Computed values

HSE06+D3 predicts that HgSbS₂Br (C2/m) has a calculated band gap of 1.97 eV.